First-principles data

Q: What does rev-vdW-DF2 give for NaCaTlGe in F-43m?
A: The average volume per atom is 25.0 Å^3/atom.

Q: What does PET-OMat-S (machine-learned potential) give for Cr5Ga2C3 in R-3m?
A: The average volume per atom is 10.7 Å^3/atom.

Q: What does BLYP+D3 give for LuAgS2 in I41md (remark: doubtful)?
A: The average volume per atom is 20.9 Å^3/atom.

Task: estimate the PET-OMat-S (machine-learned potential) result for GeSn8C in R3m (at 1 GPa).
Answer: average volume per atom 30.5 Å^3/atom